Computed values

| Compound | Space group | Theory | Molecular H₂ adsorption energy (DFT, r2SCAN) [eV] |
|---|---|---|---|
| Ta₅Sb₄ (1 1 0) | I4/m | r2SCAN | -0.42 |